Crystal & System & Theory & Remark & Energy of the equally strained parent crystal relative to the unstrained bulk monoclinic (P21/c) phase [meV per cation] \\
\hline
a free-standing (101) film of 8 cation layers cut from polar orthorhombic (Pca21) HfO2 & polar axis c, at +1.5% biaxial strain, bare & r²SCAN+rVV10 & not checked against measurements & 63.3 \\
isolated slab with 8 metal-atom layers built from bulk ferroelectric Pca21 Hf$_{0.5}$Zr$_{0.5}$O$_{2}$ in the (011) orientation & polar axis c, Hf and Zr in alternate planes, at -1.5% biaxial strain, bare, faces named by its polarization as cut & one-shot HSE06 on r²SCAN+rVV10 orbitals and geometries & not checked against measurements & 83.9 \\
isolated slab with 8 metal-atom layers built from bulk ferroelectric Pca21 ZrO$_{2}$ in the (011) orientation & polar c direction, ε$_{∥}$ = -1.5% (biaxial), both faces bare, their signs taken from the polarization as cut & PBEsol on r²SCAN+rVV10 geometries & not checked against measurements & 63.0 \\